rutile-type TiO2–SnO2 superlattice with (100) interfaces, period of 2 + 2 cation planes, relaxed to zero stress
functional: r²SCAN+rVV10
remark: not checked against measurements
formation energy from 0.5 rutile TiO2 and 0.5 rutile SnO2: 64.3 meV per formula unit